* Tl2PtBr4 in P4/mmm: HSE06 calculated band gap 2.33 eV
* Ta3B4 in Immm, substitutional indium impurity at the tantalum site (In_Ta) (7-fold site), 1 out of 15: r2SCAN+SOC DOS near E_F (about ±0.4 eV) 0.238 states/eV per atom
* Ta3Nb5As3P5 in P1, substitutional germanium impurity at the phosphorus site (Ge_P) (next to 6 Nb), 1 out of 10: PBEsol substitution energy E_sub 1.77 eV
* Hf3GeO8 in P2/m, neutral O interstitial, 24-atom cell, from the pure elements: r2SCAN formation energy 1.29 eV
* CaYNi2As2 in P-3m1, substitutional lanthanum impurity at the calcium site (La_Ca), 1 out of 4: r2SCAN+SOC DOS near E_F (about ±0.4 eV) 0.472 states/eV per atom
* BaLa4 in I4/mmm, (101) surface, 7.3 Å film: PBEsol work function φ 2.82 eV
* Pt3Ge2Si2 in C2/m, (001) surface, 10.0 Å film: HSE06 (remark: doubtful) work function φ 4.59 eV
* (010)-oriented CoSi surface in P21/c, film thickness 8.7 Å: OFR2 DOS near E_F (about ±0.2 eV) 0.552 states/eV per atom
* TiCoAl5 in P4/mmm, neutral titanium-site vacancy (V_Ti), periodic cell with 28 atoms: r2SCAN mean outward relaxation of the nearest neighbours around the defect -0.024 Å, maximum atomic displacement in the host lattice 0.038 Å
* La2Cu3Ga4Ge in P-4m2, neutral copper-site vacancy (V_Cu) (4-fold site), periodic cell with 40 atoms: r2SCAN DOS near E_F (about ±0.4 eV) 0.380 states/eV per atom
* Sc8C3NS3 in R-3m, Hf substituting for Sc (6-fold site), 1 in 16: MS1 DOS near E_F (about ±0.4 eV) 0.281 states/eV per atom
* Pt3Cu5 in Cmmm: LDA DOS near E_F (about ±0.4 eV) 0.702 states/eV per atom
* Ba2CuO3 in Immm, substitutional phosphorus impurity at the copper site (P_Cu), 11.1% P substitution: r2SCAN DOS near E_F (about ±0.4 eV) 0.163 states/eV per atom
* SrMoNiP2 in I-4m2, neutral phosphorus-site vacancy (V_P), periodic cell with 25 atoms: PBEsol DOS near E_F (about ±0.4 eV) 0.617 states/eV per atom
* W7Cr6 in R-3m, (10-11) surface, 4.1 Å film: r2SCAN work function φ 4.43 eV
* Ta4Ir5Zn in P4/mmm: vdW-DF DOS near E_F (about ±0.2 eV) 0.731 states/eV per atom
* Pt4Cu3Al in C2/m: EAM (force field) (remark: doubtful: it relaxed to a cell whose proportions differ from the given one's by over 8%) elastic tensor component C44 80.11 GPa, Poisson's ratio ν_H in the Hill approximation 0.370, aggregate compressional wave velocity V_P 4.147 km/s, transverse acoustic velocity v_T in polycrystalline form 1.881 km/s, elastic-constant Debye temperature T_D 265.9 K
* KInIBr2 in P1: PET-OMAD-S+D3(BJ) (machine-learned potential) transverse acoustic velocity v_T in polycrystalline form 0.921 km/s, elastic-constant Debye temperature T_D 94.97 K
* Zr2GaSb3 in P-4m2: LDA DOS near E_F (about ±0.4 eV) 0.388 states/eV per atom
* Rb2CdGe in Cmcm, Sn substituting for Ge, 1 in 8: PBEsol substitution energy E_sub -0.30 eV
* SrMo2Si2C in P4/mmm, neutral Mo interstitial, 24-atom cell, from the pure elements: HSE06 (remark: doubtful: it includes the strain energy of another functional's geometry) formation energy 4.50 eV
* wolframite InTaO4, substitutional lutetium impurity at the tantalum site (Lu_Ta), 1 out of 4: r2SCAN substitution energy E_sub 4.33 eV
* Ca2ScAg3 in P4/mmm, substitutional indium impurity at the silver site (In_Ag) (14-fold site), 1 out of 12: PBEsol DOS near E_F (about ±0.4 eV) 0.730 states/eV per atom
* TiMo4S8Se2, W substituting for Mo (site 2 of 4) in a sheet, 1 in 8: HSE06 (remark: doubtful) ionization energy 5.95 eV
* (101)-oriented SrCa4Mg surface in P4/mmm, film thickness 11.6 Å: PBEsol DOS near E_F (about ±0.2 eV) 1.212 states/eV per atom
* (101)-oriented Ti5GeSb2 surface in I4/mcm, film thickness 4.6 Å: r2SCAN specific surface energy 1.39 J/m^2
* ScPt5Si in P4/mmm, neutral platinum-on-silicon antisite defect (Pt_Si), periodic cell with 28 atoms: PBEsol DOS near E_F (about ±0.4 eV) 0.509 states/eV per atom
* Nb6CuAs2 in P-62m: HSE06 DOS near E_F (about ±0.4 eV) 0.617 states/eV per atom, Γ-point frequency of the computational cell's topmost phonon branch 296.1 cm^-1
* W2Mo3S4Se6 in Cm, freestanding sheet, 1-layer slab: HSE12s calculated band gap 1.89 eV
* Ca3PdCu, film, in (010) orientation,, approximately 8 Å thick, indexed in the ordered unit cell, with Sr on the outermost Ca sites: r2SCAN DOS near E_F (about ±0.2 eV) 0.548 states/eV per atom
* La4Sc, film, in (110) orientation,, ~8 Å slab cut parallel to {100} of the cubic parent structure, with Gd occupying the outermost La sites: HSE06 DOS near E_F (about ±0.2 eV) 0.922 states/eV per atom, spin polarization around the Fermi energy 28.23 %, highest spin moment of any atom 7.659 μB
* ZrTiSn2Te8 in Cm: r2SCAN+rVV10 ΔH_mix relative to TiSnTe4 (Cmc21) and ZrSnTe4 (Cmc21) 1.705 meV per atom